DFT results

[r2SCAN meta-GGA] interstitial N at the (101) twin boundary in MnP-type NiSi, 0.99 solute atoms per nm² (remark: a lower structure may exist): normal expansion relative to the clean grain boundary = 0.05 angstrom